Simulation summary

| crystal | symmetry | case | functional | mean linear thermal expansion coefficient from 300 to 1200 K by molecular dynamics with a universal interatomic potential [ppm/K] |
|---|---|---|---|---|
| BaHf6N9 | R-3, No. 148 | temperature: 1200 | PET-MAD, by classical dynamics | 9.6 |
| CaNb2O4 | Cmm2 | temperature: 1200 | PET-MAD, by classical dynamics | 8.7 |